DFT results

r²SCAN+rVV10 with HSE06 band edges run on Al (100) contact on GeAsSe (001) (remark: this method failed a lab check: a barrier's change between two metals on one substrate) finished: n-type barrier height = 1.10 eV, p-type barrier height = 1.18 eV
r²SCAN+rVV10 with HSE06 band edges run on NiSi (001) contact on GdTaO4 (001) (remark: this method failed a lab check: a barrier's change between two metals on one substrate; 4f levels left out) finished: n-type barrier height = 1.55 eV, p-type barrier height = 4.06 eV
r²SCAN with HSE06 band edges run on Sc3Si5/InAs (100) contact (remark: this method failed a lab check: a barrier's change between two contacts on one III–V crystal; this method failed a lab check: a barrier's change between two nitrides or other such compounds on Si or Ge) finished: n-type barrier height = -0.651 eV, p-type barrier height = 0.900 eV
r²SCAN+rVV10 with HSE06 band edges run on Ag (111) contact on ε-GaSe (0001) (remark: this method failed a lab check: a barrier's change between two metals on one substrate) finished: n-type barrier height = 0.368 eV, p-type barrier height = 1.41 eV
r²SCAN+rVV10 with HSE06 band edges run on V2B3 (010) contact on AlGaN2 (010) [wurtzite (10-10)] (remark: this method failed a lab check: a barrier's change between two metals on one substrate) finished: n-type barrier height = 1.92 eV, p-type barrier height = 2.47 eV
r²SCAN+rVV10 with HSE06 band edges run on Ti2AlN (0001) contact on KO (110), lattice match 2 (remark: this method failed a lab check: a barrier's change between two metals on one substrate) finished: n-type barrier height = 1.96 eV, p-type barrier height = 2.27 eV
r²SCAN+rVV10 with HSE06 band edges run on HfIr3 (100) contact on TmN (100) (remark: this method failed a lab check: a barrier's change between two metals on one substrate; 4f levels left out) finished: n-type barrier height = 0.372 eV, p-type barrier height = 0.563 eV
r²SCAN+rVV10 with HSE06 band edges run on Ru (0001) contact on BaHBr (001) (remark: this method failed a lab check: a barrier's change between two metals on one substrate) finished: n-type barrier height = 1.86 eV, p-type barrier height = 2.22 eV